Simulation summary

Crystal, Symmetry, Case, Functional, Result, expt.
ordered TiIn0.2Al0.8, P4/mmm, -, PET-MAD-S 1.6 (machine-learned potential), volume 16.7 Å³ per atom, -
MgSiN2, Cm, -, r²SCAN, lattice constant a 10.12 Å; lattice constant b 3.017 Å; lattice constant c 5.624 Å; density 3.142 g/cm³; mean distance to the nearest neighbour 1.796 Å; β of the conventional cell 98.34 °, "MgSiN2 (Pna21): density 3.14 g/cm³ (ceramic, 300 K)"
Mg2CdZnO4, I-42m, (001) plane strained biaxially by +1.6%, MACE-MPA-0+D3(BJ) (machine-learned potential), volume 13.0 Å³ per atom, -
TiNbMoGe, P4mm, -, GGA-PBEsol, lowest optical phonon at the zone centre (negative if imaginary) 154.1 cm⁻¹; resistivity from phonons at 300 K (in the basal plane) 22.95 μΩ cm; resistivity from phonons at 300 K (along c) 36.67 μΩ cm; electron-phonon coupling constant λ 0.414; electrons' mean free path at 300 K 4.708 nm, -
HfVI6, C2/m, -0.75% biaxial strain in the (0001) plane, r2SCAN+D3(BJ), longest distance from Hf to its first shell of neighbours 2.840 Å; strain normal to the (0001) plane 0.102 %, -
MgScZr, P3m1, -, PET-MAD-S 1.6 (machine-learned potential), bulk modulus 52 GPa, -
ScHf3N4, Pm-3m, -, HISS, density of states within about 0.2 eV of the Fermi level 0.189 states/eV per atom, -
SbN2SeS, C2/m, -, rVV10, bulk modulus 17 GPa, -